Calculated properties

crystal	symmetry	method	remark	highest phonon wavenumber at q = 0 (without LO–TO splitting) [1/cm]
Hf<sub>2</sub>ZrNbN<sub>4</sub>	P-6m2, #187	DFT (PBEsol)	without LO-TO splitting	656
Au<sub>4</sub>Al<sub>3</sub>	I4/mmm, #139	SevenNet-0 (machine-learned potential)	without LO-TO splitting	308
CaY<sub>3</sub>Zr<sub>2</sub>N<sub>6</sub>	C2/m, #12	PET-OMAD-S (machine-learned potential)	without LO-TO splitting	587
NbVSb<sub>4</sub>	Cm, #8	MACE-MPA-0 (machine-learned potential)	without LO-TO splitting	220
Y<sub>2</sub>Rh<sub>2</sub>In	Immm, #71	DFT (PBEsol)	without LO-TO splitting	200
Ga<sub>3</sub>AlPSb<sub>3</sub>	P3m1, #156	SevenNet-l3i5 (machine-learned potential)	without LO-TO splitting	324
NbMo<sub>6</sub>	R-3, #148	DFT (PBEsol)	without LO-TO splitting	249
Ba5Sr4	I4/mmm	DFT (PBEsol)	without LO-TO splitting	88
Zr<sub>2</sub>NbBi	P4/mmm, #123	MACE-MPA-0 (machine-learned potential)	without LO-TO splitting	135
GaAl2AsSb2	Cm	N12	without LO-TO splitting	346
MgTi<sub>5</sub>N<sub>6</sub>	C2/m, #12	SevenNet-0 (machine-learned potential)	without LO-TO splitting	546
MoPt<sub>6</sub>Ni<sub>5</sub>	Immm, #71	PET-OMat-S (machine-learned potential)	without LO-TO splitting	233
InGaB<sub>2</sub>As<sub>4</sub>	P1, #1	SevenNet-0 (machine-learned potential)	without LO-TO splitting	604
Cs<sub>2</sub>KIrF<sub>6</sub>	Fm-3m, #225	PET-MAD-S 1.6 (machine-learned potential)	without LO-TO splitting	544
Y<sub>3</sub>CuAl<sub>3</sub>Ge<sub>2</sub>	P-62m, #189	PET-OMAD-S (machine-learned potential)	without LO-TO splitting	308
Sr<sub>2</sub>Sb<sub>2</sub>Te	I4/mmm, #139	SevenNet-0 (machine-learned potential)	without LO-TO splitting	113
La4Ag2O	I4/mmm	MACE-MPA-0 (machine-learned potential)	without LO-TO splitting	218
CdZn4S2Se3	Imm2	DFT (PBEsol)	without LO-TO splitting	308
Ca<sub>2</sub>FeO<sub>3</sub>Br	P4/nmm, #129	rVV10	not the ground state; without LO-TO splitting	599
Ti<sub>3</sub>MoIr<sub>2</sub>	Cmmm, #65	DFT (PBEsol)	without LO-TO splitting	298
Sn<sub>2</sub>GeSi	Ama2, #40	PET-OMat-S (machine-learned potential)	without LO-TO splitting	341
Ti<sub>2</sub>RhNiSb<sub>2</sub>	R3m, #160	PET-OMat-S (machine-learned potential)	without LO-TO splitting	241
Mn<sub>5</sub>Ga<sub>6</sub>	Immm, #71	SevenNet-l3i5 (machine-learned potential)	without LO-TO splitting	260
Mg<sub>3</sub>SnSe<sub>4</sub>	I-42m, #121	PET-MAD-S 1.6 (machine-learned potential)	without LO-TO splitting	287